crystal, space group, system, theory, remark, net spin magnetic moment per cell [μ_B], largest single-site spin moment (m_max) [μ_B]
BeCu2I4, I-42m, "neutral Va(Be), 35-atom host supercell", DFT-PBEsol, doubtful, 0.479, 0.027
KTiPSe5, P-1, "neutral K interstitial, 32-atom cell", DFT-r2SCAN, doubtful: two programs disagree under PBEsol, 1, 0.460